DFT results

compound	space group	system	method	result	expt.
Cs2NaGaP2	Ibam	-	vdW-DF3-opt2	ΔHf -0.5 eV per atom	-
NaPa3O8	No. 221	-	r2SCAN+rVV10	net spin moment 0.0 μB per atom	-
CeNBr	No. 129	-	r2SCAN+rVV10	static dielectric constant ε0 26	-
alpha-zirconium nitride iodide	No. 59	-	r2SCAN+rVV10	lowest optical phonon frequency at Γ 40 cm⁻¹; max. Gamma-point phonon frequency (incl. LO/TO splitting) 669 cm⁻¹; mean polar phonon frequency 155 cm⁻¹	-
FeSi-type AuBe	-	-	r²SCAN	bandwidth of hyperbolic dispersion 0.00 eV; chroma C* 13; CIE L* 83; a* 3; b* (yellowness/blueness) 12; lowest plasma energy Ep over electric-field directions 5.30 eV	-
LiMg4GaP4	No. 12	-	LAK	mass per unit volume 2.56 g/cm3	-
CaBeSi2	No. 63	-	r2SCAN+rVV10	ΔHf -0.3 eV per atom	-
Sc7P3	No. 186	-	r²SCAN	net spin moment 0.1 μB per atom	-
LiB2O3F	No. 146	element: F	r2SCAN, harmonic	square root of the one-axis MSD of fluorine atoms at 298 K calculated with the r²SCAN functional 0.175 Å	-
lithium thiophosphate	No. 121	-	r²SCAN	mass per unit volume 1.91 g/cm3; E_hull (compound itself excluded from the hull) 10 meV per atom; E_coh 3.56 eV per atom	-
Tl2IBr	No. 225	-	HSE06+D3	computed bandgap 2.1 eV	-
AgAlS2	R-3m	-	r²SCAN	computed Eg^dir 2.58 eV	AgAlS2 (chalcopyrite, I-42d): band gap = 3.13 eV
Li3P2	No. 71	-	GGA-PBEsol	net spin moment 0.0 μB per atom	-
RhAsS	No. 198	temperature: 300	Boltzmann equation in PET-MAD, on a structure that the potential relaxed and DFT didn't	fractional contribution of the wave-like channel to κph at T = 300 K from the BTE using a machine-learning potential (MLP) 0.0 %; four-phonon scattering fraction for heat-carrying phonons at 300 K (BTE, MLIP) 2 %; phonon mean free path at which the normalized cumulative κL reaches 0.5 (BTE with an MLFF, T = 300 K) 124.0 nm	-
Mg2Ni2Ga3Al	No. 8	-	r²SCAN	net spin moment 0.0 μB per atom	-
CsRhPt3P2	No. 129	-	r2SCAN, from the Fermi surface	average plasma frequency 3.10 eV	-
Li2IrIn	No. 216	-	PBEsol with the coupling to phonons	electronic specific heat coefficient γ 3.61 mJ/(mol K²)	-
Zr2NCl2	No. 164	-	r2SCAN+rVV10, for the best-conducting or the mean polarisation	lowest plasmon energy for the most conductive or the average polarisation 11.51 eV	-
ThAlGeSi	No. 63	-	r²SCAN	ΔHf -0.4 eV per atom	-
BaSbO3	No. 2	-	r2SCAN, of the electrons alone, at long wavelengths	optical refractive index 2.273; refractive index anisotropy (Δn) 0.089	-
CaGaN	P4/nmm	-	GGA-PBEsol	phonon-limited resistivity along the most conductive direction at 300 K 9.71 micro-ohm cm; resistivity anisotropy ρ_max/ρ_min 6.40; electron-phonon resistivity at 77 K in the Ziman approximation 2.14 micro-ohm cm; phonon-limited TCR at 300 K 0.38 % per K; electron momentum relaxation time at 300 K (Drude model) 20.8 fs; plasma frequency (PBEsol) 4.18 eV	-
lanthanum niobate	No. 141	-	r²SCAN	net spin moment 0.0 μB per atom	-
Na2Ag2Sn	No. 166	-	GGA-PBEsol	mean atomic volume 21 Å³/atom	-
KCON	No. 167	-	r²SCAN	highest Γ-point phonon frequency without LO–TO splitting 1556 cm⁻¹; dominant Raman peak position (120–400 cm⁻¹ window) 127 cm⁻¹; Raman scattering efficiency of the strongest peak in the 120–400 cm⁻¹ range 72.5 10⁻⁹ per cm and steradian; differential Raman cross-section per unit volume summed over all non-LO lines between 120 and 400 cm⁻¹ 102.9 10⁻⁹ per cm and steradian; area of the dominant Raman band in the 120–400 cm⁻¹ window normalised to the whole-spectrum area 34 %	-